Calculated properties

[DFT (LDA)] Ge2Si in No. 139, 2D form, 1L: WF = 4.51 eV
[RPBE] MoS2, neutral Mo vacancy in a sheet, under -2.4% of biaxial strain in its plane, 36-atom cell: conduction band minimum below the vacuum level = 5.18 eV
[DFT (PBE)] chalcopyrite lithium indium telluride: volume per atom = 33.9 A^3/atom
[DFT (PBEsol)] tantalum digermanide in No. 180, (0001) facet, 6.7 Å thin film: mean nearest-neighbour (NN) spacing = 2.643 Å, distance between the top and bottom atomic planes of the slab = 4.809 Å, minimum atomic pair distance r_min = 2.561 Å
[DFT (r2SCAN)] PbCdSeTe in R3m, neutral Li interstitial, 28-atom cell, from the pure elements (remark: doubtful): formation energy E_f = -0.67 eV
[DFT (r2SCAN)] Sr2PbO4-type cadmium stannate, neutral Cd vacancy (V_Cd), periodic cell with 28 atoms: net μ_spin per cell = 2 μB, largest local magnetic moment (spin contribution) = 0.279 μB
[DFT (PBE)] MgPb3 in P-6m2, (11-20) surface, 3.5 Å film: specific surface energy = 0.42 J/m2
[DFT (PBE)] Nb2CN in No. 59, neutral C-on-N antisite (C_N), 32-atom supercell, referenced to the pure elements (remark: doubtful: it includes the strain energy of another functional's geometry): formation energy E_f = 1.11 eV